DFT results

At the rev-vdW-DF2//r2SCAN+rVV10 level, the reaction Hf(acac)3* + F* + Sn(acac)2(g) → Hf(acac)4* + SnF(acac)(g) at the added Hf atom (originally bonded to 6 F) on HfF4(100) with one added HfF4 unit (surface area of 1.52 nm² per cell) (remark: not checked against measurements; a state may be metastable; crowded by its periodic images) shows a reaction energy of the ligand's uptake of 0.42 eV.
At the ωB97M-V//r2SCAN+rVV10 level, the reaction Si* + F* + SiI4(g) → SiI* + SiFI3(g) at a top Si atom (originally bonded to 3 O and 1 F) on α-cristobalite SiO2(101) with 4.9 F per nm² (1.63 nm² cell) (remark: not checked against measurements) shows a reaction energy of the ligand's uptake of 0.13 eV.
According to rev-vdW-DF2//r2SCAN+rVV10, the reaction Hf(CH3)2* + Cl* + CH4(g) → Hf(CH3)3* + HCl(g) at a top Hf atom (originally bonded to 4 O and 3 Cl) on HfO2(-111) (monoclinic, chlorinated surface, 9.2 Cl/nm²) (surface area of 1.31 nm² per cell) (remark: not checked against measurements; includes the strain of a crowded layer; may include a rearrangement of the surface) has a reaction energy of the ligand's uptake of 2.38 eV.
At the rev-vdW-DF2//r2SCAN+rVV10 level, the reaction In* + F* + SiBr4(g) → InBr* + SiFBr3(g) at a top In atom (originally bonded to 3 O and 3 F) on fluorinated bixbyite In2O3(111), with 3.4 F per nm² (1.78 nm² cell) (remark: not checked against measurements) shows a reaction energy of the ligand's uptake of -1.02 eV.
According to HSE06-D3(BJ)//r2SCAN+rVV10, the reaction Ba(acac)* + F* + Sn(acac)2(g) → Ba(acac)2* + SnF(acac)(g) at a top Ba atom (originally bonded to 7 F) on BaF2(111) slab (surface area of 1.48 nm² per cell) (remark: not checked against measurements) has a reaction energy of the ligand's uptake of -0.14 eV.
At the RPBE//r2SCAN+rVV10 level, the reaction La* + CH3CN(g) → La(CH3CN)* at a top La atom (originally bonded to 9 F) on LaF3(0001) slab (surface area of 1.33 nm² per cell) (remark: not checked against measurements) shows a reaction energy of the ligand's uptake of -0.01 eV.
At the ωB97M-V//r2SCAN+rVV10 level, the reaction ZrH* + F* + SiH4(g) → ZrH2* + SiH3F(g) at a top Zr atom (originally bonded to already come out onto the surface, 6.4 Å from its site, and has 6 F) on fluorinated monoclinic ZrO2(-111), with 18.0 F per nm² (in a rebuilt form of the surface, 1.33 nm² cell) (remark: not checked against measurements; includes a rearrangement of the surface; the surface has many rebuilt forms, and lower ones may exist; the surface is metastable, as it has a lower form) shows a reaction energy of the ligand's uptake of 0.78 eV.
According to HSE06-D3(BJ)//r2SCAN+rVV10, the reaction AlH2* + F* + H2(g) → AlH3* + HF(g) at a top Al atom (originally bonded to 5 F) on surface site with coordination number 5 on α-AlF3(01-12) (surface area of 1.92 nm² per cell) (remark: not checked against measurements) has a reaction energy of the ligand's uptake of 2.10 eV.
At the r2SCAN+rVV10 level, the reaction Zr* + F* + NH3(g) → Zr(NH2)* + HF(g) at a top Zr atom (originally bonded to 6 F) on (100) surface of β-ZrF4 (surface area of 1.54 nm² per cell) (remark: not checked against measurements) shows a reaction energy of the ligand's uptake of 0.89 eV.
At the HSE06-D3(BJ)//r2SCAN+rVV10 level, the reaction Al* + F* + C2H6(g) → Al(C2H5)* + HF(g) at a top Al atom (originally bonded to 3 O and 3 F) on fluorinated α-Al2O3(0001), with 15.3 F per nm² (1.37 nm² cell) (remark: not checked against measurements) shows a reaction energy of the ligand's uptake of 3.04 eV.
At the r2SCAN+rVV10 level, the reaction Sn* + F* + Al(CH3)3(g) → Sn(CH3)* + AlF(CH3)2(g) at a top Sn atom (originally bonded to 6 F) on SnF4(001) slab (surface area of 1.65 nm² per cell) (remark: not checked against measurements) shows a reaction energy of the ligand's uptake of -2.00 eV.
According to RPBE//r2SCAN+rVV10, the reaction Ti(acac)2* + Hacac(g) → Ti(acac)3* + H* (on O) at a top Ti atom (originally bonded to 5 O) on bare anatase TiO2(101) (1.55 nm² cell) (remark: not checked against measurements; a state may be metastable; crowded by its periodic images) has a reaction energy of the ligand's uptake of 0.22 eV.
According to ωB97M-V//r2SCAN+rVV10, the reaction GaCl* + F* + HCl(g) → GaCl2* + HF(g) at a top Ga atom (originally bonded to 5 F) on GaF3(01-12) at its fivefold site (surface area of 2.01 nm² per cell) (remark: not checked against measurements; a state may be metastable) has a reaction energy of the ligand's uptake of 0.24 eV.
According to r2SCAN+rVV10, the reaction Co(CH3COO)* + CH3COOH(g) → Co(CH3COO)2* + 0.5 H2(g) at the added Co atom (originally bonded to 3 Co) on Co(0001) with an adatom (1.31 nm² cell) (remark: not checked against measurements) has a reaction energy of the ligand's uptake of -1.66 eV.
At the rev-vdW-DF2//r2SCAN+rVV10 level, the reaction ZnCl2* + NH3(g) → ZnCl2(NH3)* at a top Zn atom (originally bonded to 3 O) on clean wurtzite ZnO(10-10) surface (surface area of 1.34 nm² per cell) (remark: not checked against measurements; a state may be metastable) shows a reaction energy of the ligand's uptake of -1.16 eV.
At the rev-vdW-DF2//r2SCAN+rVV10 level, the reaction Cu* + en(g) → Cu(en)* (en = ethylenediamine) at a top Cu atom (originally bonded to 4 Cl) on CuCl2(001) slab (surface area of 1.67 nm² per cell) (remark: not checked against measurements; a lower magnetic state may exist; its electronic state is in doubt) shows a reaction energy of the ligand's uptake of -1.44 eV.
According to rev-vdW-DF2//r2SCAN+rVV10, the reaction Si* + F* + CH4(g) → Si(CH3)* + HF(g) at a top Si atom (originally bonded to 3 N and 1 F) on β-Si3N4(0001) with F and NH coverages of 6.0 and 6.0 nm⁻², respectively (surface area of 1.50 nm² per cell) (remark: not checked against measurements) has a reaction energy of the ligand's uptake of 1.64 eV.
At the ωB97M-V//r2SCAN+rVV10 level, the reaction Hf(CH3)2* + F* + Al(CH3)3(g) → Hf(CH3)3* + AlF(CH3)2(g) at a top Hf atom (originally bonded to 6 F) on amorphous HfF4 (surface area of 1.39 nm² per cell) (remark: not checked against measurements; one site of one small amorphous model) shows a reaction energy of the ligand's uptake of 0.71 eV.
At the rev-vdW-DF2//r2SCAN+rVV10 level, the reaction Al* + F* + SiCl4(g) → AlCl* + SiFCl3(g) at a top Al atom (originally bonded to 4 F and 2 O) on amorphous AlOF (for a reconstructed variant of the surface, lateral cell area 1.39 nm²) (remark: not checked against measurements; one site of one small amorphous model) shows a reaction energy of the ligand's uptake of -0.22 eV.
According to ωB97M-V//r2SCAN+rVV10, the reaction Ga* + F* + SiBr4(g) → GaBr* + SiFBr3(g) at a top Ga atom (originally bonded to 3 F and 2 O) on fluorine-passivated β-Ga2O3(010) with 11.6 fluorine atoms per nm² (surface area of 1.37 nm² per cell) (remark: not checked against measurements; the surface is metastable, as it has a lower form) has a reaction energy of the ligand's uptake of -1.12 eV.
At the r2SCAN+rVV10 level, the reaction Mg(CH3CN)* + CH3CN(g) → Mg(CH3CN)2* at a top Mg atom (originally bonded to 5 Cl) on MgCl2(10-14) slab (surface area of 1.56 nm² per cell) (remark: not checked against measurements; a state may be metastable) shows a reaction energy of the ligand's uptake of -0.64 eV.
At the RPBE//r2SCAN+rVV10 level, the reaction Zr* + F* + Hhfac(g) → Zr(hfac)* + HF(g) at a top Zr atom (originally bonded to already come out onto the surface, 6.4 Å from its site, and has 6 F) on fluorinated (-111) surface of monoclinic ZrO2 with 18.0 F atoms per nm² (for a reconstructed variant of the surface, lateral cell area 1.33 nm²) (remark: not checked against measurements; the surface has many rebuilt forms, and lower ones may exist; the surface is metastable, as it has a lower form) shows a reaction energy of the ligand's uptake of 1.23 eV.
According to r2SCAN+rVV10, the reaction Mg(OCH3)* + CH3OH(g) → Mg(OCH3)2* + H* (on O) at a top Mg atom (originally bonded to 5 O) on bare MgO(100) (1.41 nm² cell) (remark: not checked against measurements; a state may be metastable) has a reaction energy of the ligand's uptake of -1.55 eV.
According to HSE06-D3(BJ)//r2SCAN+rVV10, the reaction InCl2* + F* + HCl(g) → InCl3* + HF(g) at a top In atom (originally bonded to 6 F) on InF3(01-12) slab (surface area of 1.17 nm² per cell) (remark: not checked against measurements; a state may be metastable) has a reaction energy of the ligand's uptake of -0.03 eV.